Simulation summary

| compound | system | functional | remark | result |
|---|---|---|---|---|
| O vacancy close to the GaN(0001)/HfO2 interface | amorphous HfO2 on GaN(000-1) (N face), interface no. 2, 3.5 Å from the interface into the HfO2, site with 4 Hf nearest neighbours | TASK | one site in one model; one charge is only metastable; includes a wider rearrangement of the stack; a nearby site is lower; a lower state of another sort isn't counted; not converged with the cell's size; a lower structure may be missing; the same calculation in HSE06 missed its lab check | defect transition level (+2/+1) above EV of GaN 4.23 eV |
| interstitial hydrogen close to the interface between Al2SiO5 and GaN(0001) | a-Al2SiO5 on N-face GaN(000-1), interface 2, 3.3 Å into the a-Al2SiO5, 1 O neighbours for q = +1, 2 Al for q = -1 | TASK | one site in one model; a metastable level in HSE06; includes a wider rearrangement of the stack; not converged with the cell's size; the same calculation in HSE06 missed its lab check | defect transition level (0/-1) above EV of GaN 0.24 eV |
| missing nitrogen atom with 2 added hydrogen atoms near the interface of Si3N4 with the polar faces of GaN | at a depth of 1.4 Å in GaN, measured from interface 1 between its Ga face (0001) and Si3N4 | HISS | one site in one model; a metastable level in HSE06; the passivant doesn't stay bonded at the defect; its depth differs with its charge; the same calculation in HSE06 missed its lab check | defect transition level (+3/+2) above EV of GaN 2.62 eV; defect transition level (+2/+1) above EV of GaN 2.07 eV |
| O vacancy plus H close to the interface between SiO2 and the (1-100) face of GaN | distance from interface 1 into the amorphous SiO2: 0.7 Å | r2SCAN meta-GGA | one site in one model; one charge is only metastable; the passivant doesn't stay bonded at the defect; its depth differs with its charge; the same calculation in HSE06 missed its lab check | defect transition level (+2/+1) above EV of GaN -0.61 eV |